Computed values

Compound, Space group, System, Theory, Remark, Result
GaAl2P2Sb, Cm, "(010) surface, 10.0 Å film", DFT-PBEsol, -, γ_surf 0.74 J/m2
CsCl-type ScCo, -, "Al_Co, on 1 of 16 sublattice sites", DFT (LDA), doubtful: it includes the strain energy of another functional's geometry, substitutional energy 0.84 eV
LaScAgGa, #216, "V_Ag (q = 0), supercell size: 32 atoms", DFT-r2SCAN, -, density of states within about 0.4 eV of the Fermi energy 0.803 states/eV per atom
YRh₂Sn, #139, -, DFT-r2SCAN, -, a-axis length 4.497 Å; lattice constant c 7.120 Å; density 9.535 g/cm³; average nearest-neighbor distance 2.868 Å; minimum nearest-neighbour distance 2.868 Å
Sc₂S₃ (scandium(III) sulfide), #164, "freestanding sheet, 2L", rev-vdW-DF2, -, effective mass of electrons 0.81 m_e
Ti₅Ta₃C₄, #8, -, DFT-r2SCAN, -, a-axis length 10.54 Å; b lattice parameter 6.127 Å; lattice constant c 6.096 Å
Sn₄MgZnO₆, #6, -, AK13, -, strong optical absorption onset E_onset at 10 μm⁻¹ 2.570 eV; R(589 nm) 18.27 %; n(589 nm) 2.493; k at 589 nm 0.012; n(193 nm) 1.706; k at 193 nm 0.888
WMo4Ge10, Fmmm, -, SevenNet-l3i5 (machine-learned potential), -, lowest optical-branch frequency at the BZ center (negative for an imaginary mode) 38.29 cm⁻¹
Zr4Pd2Bi3Sb3, Fmm2, -, DFT-r2SCAN, -, density 9.252 g/cm³; average nearest-neighbor distance 2.949 Å; a-axis length 8.013 Å; b lattice parameter 8.093 Å; lattice constant c 17.38 Å; average distance between Sb and its 5 nearest neighbours 3.027 Å
Mn₃Ge, #139, "Mn_Ge (q = 0), supercell size: 32 atoms", DFT-r2SCAN, -, density of states within about 0.4 eV of the Fermi energy 0.582 states/eV per atom; spin polarisation in the vicinity of the Fermi level -24.92 %; total magnetization of the cell 8.974 μ_B; highest spin moment of any atom 3.688 μ_B
Al₃BP₃As (100), #25, film 9.2 angstroms in thickness, MS2, -, EA 4.81 eV
Ba₂Zn (101), #140, film 5.5 angstroms in thickness, DFT (LDA), -, density of states within about 0.2 eV of the Fermi energy 1.345 states/eV per atom
HgCdSTe, #160, "N_S, on 1 of 7 sublattice sites", DFT-r2SCAN, -, substitutional energy 3.58 eV
Hf2Ni9Al, P4/mmm, -, DFT-r2SCAN, -, density of states within about 0.4 eV of the Fermi energy 0.634 states/eV per atom
TaRh, #51, -, MACE-MPA-0 (machine-learned potential), -, V/N 16.0 Å3/atom
Pd₄Au₅, -, "(001) slab, roughly 12 Å in thickness, a {100} face of the cubic parent, outermost gold substituted with zinc", DFT-PBEsol, -, calculated bandgap 0.00 eV
BaPbHf₂O₆, #38, "Nb_Hf, on 1 of 6 sublattice sites", r2SCAN+rVV10, doubtful: it includes the strain energy of another functional's geometry, substitutional energy 3.40 eV
RuPt4Cu2Al, P4/mmm, "neutral Ru-on-Pt antisite, 32-atom cell, from the pure elements", r2SCAN+SOC, doubtful: it includes the strain energy of another functional's geometry, formation enthalpy 0.51 eV
Ba₂CoPtO₆, #225, "Zn_Co, on 1 of 4 sublattice sites", DFT-HSE06, not the ground state, density of states within about 0.4 eV of the Fermi energy 0.156 states/eV per atom; spin polarisation in the vicinity of the Fermi level -99.79 %; total magnetization of the cell 17 μ_B; highest spin moment of any atom 3.128 μ_B
V₁₀Mn, #12, -, SevenNet-l3i5 (machine-learned potential), without LO-TO splitting, highest phonon wavenumber at q = 0 (without LO–TO splitting) 230 cm⁻¹
RhCo₃Pt (112̄0), #160, film 7.8 angstroms in thickness, r2SCAN+rVV10, doubtful: it includes the strain energy of another functional's geometry, γ_surf 2.51 J/m2
ZnGa₄As₄S (112̄0), #160, film 6.0 angstroms in thickness, DFT-HSE06, -, calculated bandgap 1.07 eV
FeCoNi3, R3m, -, DFT-r2SCAN, -, net spin moment 1.36 μ_B/atom
Sr₂OsH₆, #225, "Osᵢ (q = 0), supercell size: 72 atoms", r2SCAN+D3(BJ), -, calculated max. energy gap near EF 0.887 eV; calculated occupied-unoccupied gap 0.000 eV